DFT results

When unstrained GeO2 (hexagonal, quartz type, P3121) is measured, the band gap is 6.6 eV. GW (G₀W₀@r2SCAN) gives alpha-quartz GeO2 (shear strain of +4.5% between the [1-100] and [11-20] directions) a theoretical min. direct gap of 6.509 eV.

PET-OMat-S (machine-learned potential) gives Pd3Rh2 in I4/mmm, no. 139 an incompressibility of 187 GPa.